First-principles data

HfNb2O6 [P42/mnm, tetragonal], (101) facet by r2SCAN => surface energy 1.1 J/m²